First-principles data

substitutional fluorine impurity (F_O) in low-density (5.24 g cm⁻³) amorphous InGaZnO4, parent site O, CN = 3: Ga (1.87 Å), In (2.11 Å), In (2.15 Å)
functional: HSE
remark: a learned potential made the glass; not checked against measurements; one site in one model; it settled at another place or with other bonds
Fermi level, counted upwards from the conduction band minimum, at which the ion takes two electrons and parts into a neutral O vacancy and a distant ion (charge +1): 0.15 eV